DFT results

We ran r²SCAN+rVV10 on KLiAl2Cl8 (R-3, #148) and found that its conduction-band density-of-states effective mass is 0.44 m_e, its effective density of states for electrons at room temperature is 7.3e+18 per cm³, its energy difference between the first and second conduction bands is 1.10 eV, its effective mass of a hole (m*_h) is 8.4 m_e, its hole DOS effective mass is 18 m_e and its effective density of states at the valence band edge at room temperature is 1.9e+21 per cm³. We ran r²SCAN+U on FeBO3 (P6_3/mmc, #194) and found that its conduction-band density-of-states effective mass is 17 m_e, its effective density of states for electrons at room temperature is 1.7e+21 per cm³, its separation between the lowest conduction band and the next one of the same spin is 0.00 eV, its effective mass of a hole (m*_h) is 1.6 m_e, its hole DOS effective mass is 2.0 m_e and its effective density of states at the valence band edge at room temperature is 7.1e+19 per cm³. When Ba2CeAg5S6 (C2/m) is calculated with DFT (r2SCAN), the conduction-band density-of-states effective mass is 0.68 m_e, the effective density of states for electrons at room temperature is 1.4e+19 per cm³, the separation between the lowest conduction band and the next one of the same spin is 0.25 eV, the E_CBM(opposite spin) − E_CBM is 0.11 eV, the hole DOS effective mass is 16 m_e and the effective density of states at the valence band edge at room temperature is 1.5e+21 per cm³. We ran r²SCAN+rVV10 on C6H13Cl2NO5 (P2_1, #4) and found that its conduction-band density-of-states effective mass is 7.5 m_e, its effective density of states for electrons at room temperature is 5.1e+20 per cm³, its energy difference between the first and second conduction bands is 0.06 eV, its hole DOS effective mass is 28 m_e, its effective density of states at the valence band edge at room temperature is 3.8e+21 per cm³ and its energy spacing of the two uppermost valence bands is 0.00 eV. We ran DFT (r2SCAN) on NdMnSbO (P4/nmm, #129) and found that its conduction-band density-of-states effective mass is 4.3 m_e, its effective density of states for electrons at room temperature is 2.3e+20 per cm³, its separation between the lowest conduction band and the next one of the same spin is 0.00 eV, its effective mass of a hole (m*_h) is 0.53 m_e, its hole DOS effective mass is 2.8 m_e and its effective density of states at the valence band edge at room temperature is 1.2e+20 per cm³. We ran r²SCAN+rVV10 on C18H10Br2N2O4 (P2_1/c, #14) and found that its conduction-band density-of-states effective mass is 8.2 m_e, its effective density of states for electrons at room temperature is 5.9e+20 per cm³, its energy difference between the first and second conduction bands is 0.00 eV, its effective mass of a hole (m*_h) is 4.4 m_e, its hole DOS effective mass is 7.8 m_e and its effective density of states at the valence band edge at room temperature is 5.5e+20 per cm³. When C10H10Br4Cl2CuN2 (C2/c) is calculated with r²SCAN+rVV10, the conduction-band density-of-states effective mass is 16 m_e, the effective density of states for electrons at room temperature is 1.5e+21 per cm³, the separation between the lowest conduction band and the next one of the same spin is 1.66 eV, the effective mass of a hole (m*_h) is 22 m_e, the hole DOS effective mass is 12 m_e and the effective density of states at the valence band edge at room temperature is 1e+21 per cm³. When YGaF6 (Fm-3m, #225) is calculated with DFT (r2SCAN), the conduction-band density-of-states effective mass is 0.61 m_e, the effective density of states for electrons at room temperature is 1.2e+19 per cm³, the energy difference between the first and second conduction bands is 1.56 eV, the effective mass of a hole (m*_h) is 4.5 m_e, the hole DOS effective mass is 19 m_e and the effective density of states at the valence band edge at room temperature is 2.1e+21 per cm³. When β-BiI is calculated with r²SCAN+rVV10, the conduction-band density-of-states effective mass is 0.39 m_e, the effective density of states for electrons at room temperature is 6e+18 per cm³, the energy difference between the first and second conduction bands is 0.33 eV, the effective mass of a hole (m*_h) is 0.78 m_e, the hole DOS effective mass is 1.5 m_e and the effective density of states at the valence band edge at room temperature is 4.8e+19 per cm³. When Li3GdAt6 (C2, #5) is calculated with r²SCAN+rVV10, the conduction-band density-of-states effective mass is 30 m_e, the effective density of states for electrons at room temperature is 4.1e+21 per cm³, the separation between the lowest conduction band and the next one of the same spin is 0.03 eV, the E_CBM(opposite spin) − E_CBM is 0.67 eV, the effective mass of a hole (m*_h) is 1.1 m_e and the hole DOS effective mass is 1.6 m_e. We ran r²SCAN+U on MnGa4O8 (C2/m, #12) and found that its conduction-band density-of-states effective mass is 9.7 m_e, its effective density of states for electrons at room temperature is 7.6e+20 per cm³, its separation between the lowest conduction band and the next one of the same spin is 0.94 eV, its E_CBM(opposite spin) − E_CBM is 0.89 eV, its effective mass of a hole (m*_h) is 5.6 m_e and its hole DOS effective mass is 7.4 m_e. We ran r²SCAN+rVV10 on CdGa2I6 (R3, #146) and found that its conduction-band density-of-states effective mass is 0.47 m_e, its effective density of states for electrons at room temperature is 8.1e+18 per cm³, its energy difference between the first and second conduction bands is 0.70 eV, its effective mass of a hole (m*_h) is 1.4 m_e, its hole DOS effective mass is 2.7 m_e and its effective density of states at the valence band edge at room temperature is 1.1e+20 per cm³. When NaMgBr3 (P-6c2, #188) is calculated with r²SCAN+rVV10, the conduction-band density-of-states effective mass is 0.32 m_e, the effective density of states for electrons at room temperature is 4.5e+18 per cm³, the energy difference between the first and second conduction bands is 0.66 eV, the effective mass of a hole (m*_h) is 2.9 m_e, the hole DOS effective mass is 4.8 m_e and the effective density of states at the valence band edge at room temperature is 2.7e+20 per cm³. When K2HfI2Br4 (I4/mmm, #139) is calculated with r²SCAN+rVV10, the conduction-band density-of-states effective mass is 4.3 m_e, the effective density of states for electrons at room temperature is 2.2e+20 per cm³, the energy difference between the first and second conduction bands is 0.00 eV, the effective mass of a hole (m*_h) is 1.3 m_e, the hole DOS effective mass is 3.1 m_e and the effective density of states at the valence band edge at room temperature is 1.4e+20 per cm³. We ran DFT (r2SCAN) on Ba2RhNbO6 (P6_3/mmc, #194) and found that its conduction-band density-of-states effective mass is 3.2 m_e, its effective density of states for electrons at room temperature is 1.4e+20 per cm³, its energy difference between the first and second conduction bands is 0.00 eV, its effective mass of a hole (m*_h) is 4.2 m_e, its hole DOS effective mass is 10 m_e and its effective density of states at the valence band edge at room temperature is 8.1e+20 per cm³. When C10H16Cl3N5Os (C2/c, #15) is calculated with r²SCAN+rVV10, the conduction-band density-of-states effective mass is 16 m_e, the effective density of states for electrons at room temperature is 1.5e+21 per cm³, the energy difference between the first and second conduction bands is 0.00 eV, the effective mass of a hole (m*_h) is 24 m_e, the hole DOS effective mass is 14 m_e and the effective density of states at the valence band edge at room temperature is 1.3e+21 per cm³.